First-principles data

DFT-HSE06 run on SiO2 on the polar faces of 4H-SiC, Si atom (bonded to 3 C at 1.82 to 1.83 Å; 2.1 Å from the defect's centre; 6.1 Å into the 4H-SiC from the interface at the C face (000-1) of 4H-SiC) at a C vacancy (charge +2; 6.4 Å into the 4H-SiC from the interface at the Si face (0001) of 4H-SiC) in a stack (remark: one small model of the interface) finished: ground-state Si partial charge from intrinsic atomic orbitals = 1.01 e
DD-PBE0 on HSE06 geometries run on m-ZrO2, point defect Os_{Zr}, charge +1, spin 3/2, about C1 symmetry, nucleus: Zr with 7 O at 2.04 to 2.25 Å, 3.22 Å from the atom with the most spin finished: net spin within the atom's Voronoi cell = 0.003 electrons
r²SCAN+rVV10//rev-vdW-DF2 run on loss of one F atom from adsorbed RhF6 to the Rh(111) surface, leaving RhF5* and F*, at a CH3 precoverage of 6.0 per nm², simulation cell of 1.01 nm² in the surface plane (remark: the same calculation in rev-vdW-DF2 missed its lab check on clean surfaces' barriers; the search may have missed a lower arrangement of the layer; the slab's lower magnetic state isn't used) finished: change in transition-state energy from the clean surface, with both energies relative to the gas = -0.47 eV
r²SCAN+rVV10 run on interstitial O near the interface of amorphous Al2O3 on monolayer MoS2, 2.1 Å into the amorphous Al2O3 from interface 1, bonded to 1 Al + 1 O at charge +2, bonded to 2 Al + 1 H at charge -2, Fermi level at the VBM of monolayer MoS2, against O2 molecules (remark: one site in one model; not checked against measurements) finished: ΔE_f, charge state 0 = 1.06 eV